Simulation summary

Ni₂Al₃ in #164, vacancy-mediated bismuth diffusion, Al-site species + V_Al pair, chemical-potential range cut off by elemental precipitation or spontaneous vacancies, stability against other compounds not imposed / optB86b-vdW on r2SCAN geometries (remark: the same calculation in r2SCAN missed its lab check; an upper bound; diffusion in real samples may be far faster) / diffusion activation energy at the equilibrium vacancy concentration under Ni-rich conditions: 2.40 eV / diffusion activation energy at the equilibrium vacancy concentration under Al-rich conditions: 3.42 eV
Ru₂Al₃ in #139, vacancy-mediated germanium diffusion, Ge_Ru + V_Ru start, lowest-energy pair with Ge on the Al site, rich limits from the elemental phases or spontaneous vacancy formation, competing phases ignored / RPBE on r2SCAN geometries (remark: the same calculation in r2SCAN missed its lab check; an upper bound; diffusion in real samples may be far faster) / diffusion activation energy at the equilibrium vacancy concentration under Ru-rich conditions: 4.80 eV / diffusion activation energy at the equilibrium vacancy concentration under Al-rich conditions: 3.12 eV
TiAl₃ (titanium trialuminide) in #139, vacancy-mediated yttrium diffusion, Al-site species + V_Al pair, chemical-potential range cut off by elemental precipitation or spontaneous vacancies, stability against other compounds not imposed / RPBE on r2SCAN geometries (remark: the same calculation in r2SCAN missed its lab check; diffusion in real samples may be far faster) / diffusion activation energy at the equilibrium vacancy concentration under Ti-rich conditions: 2.76 eV / diffusion activation energy at the equilibrium vacancy concentration under Al-rich conditions: 3.27 eV
CoSi₂ (cobalt disilicide) in #225, vacancy-mediated platinum diffusion, Pt_Si + V_Si start, lowest-energy pair with Pt on the Co site, rich limits from the elemental phases or spontaneous vacancy formation, competing phases ignored / PBEsol on r2SCAN geometries (remark: the same calculation in r2SCAN missed its lab check; a structure wasn't relaxed in its final electronic state; an upper bound; diffusion in real samples may be far faster) / diffusion activation energy at the equilibrium vacancy concentration under Co-rich conditions: 2.68 eV / diffusion activation energy at the equilibrium vacancy concentration under Si-rich conditions: 3.55 eV
MoP in P-6m2, In migration by the vacancy mechanism, on P's site, paired with a vacancy of P, rich limits set by the pure elements or spontaneous vacancies, ignoring other compounds / RPBE on r2SCAN geometries (remark: the same calculation in r2SCAN missed its lab check; diffusion in real samples may be far faster) / diffusion activation energy at the equilibrium vacancy concentration under Mo-rich conditions: 3.32 eV / diffusion activation energy at the equilibrium vacancy concentration under P-rich conditions: 4.57 eV
ZrC in Fm-3m, Os migration by the vacancy mechanism, on C's site, paired with a vacancy of C, rich limits set by the pure elements or spontaneous vacancies, ignoring other compounds / r2SCAN meta-GGA (remark: this method missed its lab check; diffusion in real samples may be far faster) / diffusion activation energy at the equilibrium vacancy concentration under Zr-rich conditions: 1.66 eV / diffusion activation energy at the equilibrium vacancy concentration under C-rich conditions: 2.80 eV
NiSi₂ (nickel disilicide) in #225, vacancy-mediated hafnium diffusion, Ni-site species + V_Ni pair, chemical-potential range cut off by elemental precipitation or spontaneous vacancies, stability against other compounds not imposed / RPBE on r2SCAN geometries (remark: the same calculation in r2SCAN missed its lab check; diffusion in real samples may be far faster) / diffusion activation energy at the equilibrium vacancy concentration under Ni-rich conditions: 3.70 eV / diffusion activation energy at the equilibrium vacancy concentration under Si-rich conditions: 2.76 eV
CuAl₂ (copper dialuminide) in #140, vacancy-mediated cobalt diffusion, Co_Al + V_Al start, lowest-energy pair with Co on the Cu site, rich limits from the elemental phases or spontaneous vacancy formation, competing phases ignored / PBEsol on r2SCAN geometries (remark: the same calculation in r2SCAN missed its lab check; diffusion in real samples may be far faster) / diffusion activation energy at the equilibrium vacancy concentration under Cu-rich conditions: 1.96 eV / diffusion activation energy at the equilibrium vacancy concentration under Al-rich conditions: 2.22 eV